When F on Si's site in CoSi (P213) is calculated with DFT-PBEsol (remark: it's magnetic in only some functionals), the μ_F of the defect atom (local, > 0 if aligned with the cell moment) is 0.00 μ_B.